{"compound": "melt-quenched amorphous InGaZnO4 (quench rate 270 K/ps)", "system": "O atom (bonded to 2 Ga and 1 Zn; 3.00 Å from the defect) at an O vacancy (charge +2; the missing O was bonded to 1 In, 1 Ga and 1 Zn; nearest metals Zn at 2.1 Å, In at 2.5 Å, Ga at 3.0 Å, Ga at 3.1 Å and Ga at 3.5 Å)", "method": "LAK on r2SCAN geometries", "remark": "such values missed their lab check; a learned potential made the glass; the sign means little, as η is near 1", "¹⁷O quadrupolar coupling constant C_Q [MHz]": -4.36}
{"compound": "a-Si3N4 with 4.3 NH2/nm² and 4.3 NH/nm²", "system": "N atom (bonded to 2 C and Ti, and to Si of the surface) of intact adsorbed Ti(NMe2)4, coverage 0.86 per nm²", "method": "r2SCAN+rVV10", "remark": "one small patch, and a learned potential made the glass; the surface is metastable, as it has a lower form; partly dissociated, with a bond stretched by over 18%; a bond of the surface opens", "shortest N-C bond distance [Å]": 1.48, "longest N–C bond [Å]": 1.49, "N–Ti bond length [Å]": 2.34, "length of the N-Si bond to the substrate [Å]": 1.83, "perpendicular height above the outermost heavy atom of the adsorbate-free substrate [Å]": 0.4}
{"compound": "Zn/Nb co-doped rocksalt GaN with 25% Zn and 12.5% Nb on the cation sites", "system": "stress-free, one quasi-random Ga30Zn12Nb6N48 cell", "method": "r2SCAN+rVV10", "CN_eff(N)": 5.6, "mean bond length around N [Å]": 2.123}
{"compound": "gas-phase reaction SnMe(NMe2)3 + H2O → SnMe(NMe2)2(OH) + HNMe2", "method": "CCSD(T)//PBE0-D3(BJ)", "remark": "not checked against measurements; the barrier from the reactants' complex may be much higher", "HTS − ΣH(separated reactants) at 298 K, one step [kJ mol⁻¹]": 3.4}
{"compound": "interstitial N2 molecule in a-InGaO with In:Ga = 1:1", "system": "at a site beside a void where it rests at charge 0 as an N2 molecule, with N bonded to no metal, and N bonded to no metal, Fermi level at the conduction band minimum, against N2 gas", "method": "HISS", "remark": "a learned potential made the glass; not checked against measurements; without dispersion; one site in one model", "charged-state formation energy (q = 0) [eV]": 1.29}
{"compound": "a-SiO2 (4.1 OH/nm²)", "system": "reaction [C2H3O2]* + Ru(tmm)(CO)3 → [C2H3O2]Ru(tmm)(CO)2* + CO (Ru(tmm)(CO)3 = tricarbonyl(trimethylenemethane)ruthenium) at a full inhibitor layer of acetic acid (bound by AcOH + OH* → C2H3O2* + H2O; 3.4 per nm²), less one molecule per cell,, 1.45 nm² cell", "method": "r2SCAN+rVV10", "remark": "an unconfirmed saddle; one patch of a glass that a learned potential made; the slab has a lower form", "net Bader charge of the reacting O atom at the TS [e]": -1.24, "net Bader charge of the reacting Ru atom at the TS [e]": 0.90, "net Bader charge of the reacting C atom at the TS [e]": 1.16}
{"compound": "the reaction SiFI2* → SiFI* + I* on Si-terminated TaSi2(10-12)", "method": "harmonic transition-state theory on RPBE//rev-vdW-DF2", "remark": "the surface itself rearranges", "log10 of the site-normalized backward rate constant in s⁻¹ at unit coverages, 300 °C": 10.9}
{"compound": "gaseous AlMe(OMe)", "system": "name: methoxo(methyl)aluminium", "method": "ωB97M-V//ωB97X-D3(BJ)", "Al 3s character of the added electron's orbital in the geometry-optimised anion [%]": 38, "Al 3p character of the added electron's orbital in the geometry-optimised anion [%]": 30, "C 2p character of the added electron's orbital in the geometry-optimised anion [%]": 11, "O 2p character of the added electron's orbital in the geometry-optimised anion [%]": 5, "fraction of the relaxed anion's excess-electron orbital outside the occupied free-atom shells [%]": 9, "√⟨r²⟩ of the excess-electron orbital at the anion's equilibrium structure [Å]": 2.2}
{"compound": "acetylacetone (enol) adsorbed on Si(110), with one H on each top Si atom", "system": "coverage 0.80 per nm², intact", "method": "r2SCAN+rVV10", "remark": "at best metastable, as a reacted form is lower in r2SCAN+rVV10", "net Bader charge of the adsorbate [e]": -0.01, "adsorption-induced vacuum level shift [eV]": -0.30}
{"compound": "non-crystalline In–Ga–Zn oxide with [In]:[Ga]:[Zn] = 3:1:2", "system": "Zn atom (bonded to 4 O at 1.93 to 2.14 Å), defect-free, quenched sample 6", "method": "LAK on r2SCAN geometries", "remark": "such values missed their lab check; a learned potential made the glass", "C_Q(⁶⁷Zn) [MHz]": 30.9}
{"compound": "gas-phase reaction SnCl2 + HF → SnFCl + HCl", "method": "transition-state theory on ωB97M(2)//PBE0-D3(BJ)", "remark": "not checked against measurements; the saddle lies below the separated products; the reactants first form a complex; the barrier from the reactants' complex may be much higher", "decadic logarithm of the rate per molecule (s⁻¹) at T = 200 °C with 100 Pa of the co-reactant": 3.5, "decadic logarithm of the rate per molecule (s⁻¹) at T = 300 °C with 100 Pa of the co-reactant": 3.5, "decadic logarithm of the rate per molecule (s⁻¹) at T = 400 °C with 100 Pa of the co-reactant": 3.4}
{"compound": "reaction CH3NH* → CH3N* + H* on ε-TaN(10-11)", "method": "non-spin-polarized r2SCAN+rVV10//rev-vdW-DF2 in VASP", "remark": "the same calculation in rev-vdW-DF2 missed its lab check; these minima needn't be the lowest", "forward activation energy from the local minimum immediately preceding the transition state [eV]": 0.720, "reverse reaction barrier, Eb,rev, from the minimum reached by downhill relaxation from the TS to the product side [eV]": 0.767}
{"compound": "gas-phase dissociation BMe2(iPr) → BMe2 + iPr", "method": "B2GP-PLYP-D3(BJ)//ωB97X-D3(BJ)", "remark": "not checked against measurements", "bond cleavage energy at 0 K [eV]": 3.99}
{"compound": "gas-phase reaction Hf(MeCp)F3 → Hf(MeCp)F2 + F", "method": "a collision-limit estimate on ωB97M(2)//PBE0-D3(BJ)", "remark": "not checked against measurements", "upper-bound log10 k(p→∞) at 200 °C, with k in s⁻¹": -54.2, "upper-bound log10 k(p→∞) at 300 °C, with k in s⁻¹": -41.8, "upper-bound log10 k(p→∞) at 400 °C, with k in s⁻¹": -33.1}
{"compound": "beta-gallia", "space_group": "C2/m, No. 12", "system": "C_{i} defect, charge +3, spin 1/2, about Cs symmetry, nucleus: O with 1 C at 1.37 Å and 2 Ga at 1.97 to 2.15 Å, 1.37 Å from the atom with the most spin, mean of 2 alike", "method": "r2SCAN on HSE06 geometries", "remark": "this charge is never the stable one", "N↑ − N↓ in the atom's Voronoi cell [electrons]": 0.091}
{"compound": "corundum (aluminium oxide)", "system": "Na_{Al} defect", "method": "DD-RSH-CAM", "zero-phonon line for electron capture in charge state -1 [eV]": 7.10, "relaxation energy E_rel (electron capture, initial charge -1) [eV]": 1.70, "mean energy of the phonons coupled to electron capture by a center of charge -1 [meV]": 85, "lower bound on the electron–phonon coupling strength (Huang–Rhys S) for electron capture at defect charge -1": 20.0, "classical barrier for nonradiative electron capture in the -1 charge state [eV]": 4.28, "luminescence band maximum for radiative capture of an electron by the defect with charge -1 [eV]": 5.40}